Task: estimate the HISS result for interstitial H near the interface of SiO2 on Si(111) (0.1 Å into the amorphous SiO2 from interface 2, bonded to 2 Si at charge +1, bonded to 1 Si at charge -1) (remark: one site in one model; the same calculation in HSE06 missed its lab check).
Answer: Fermi energy relative to the Si VBM at which charge states +1 and -1 are equally stable 1.15 eV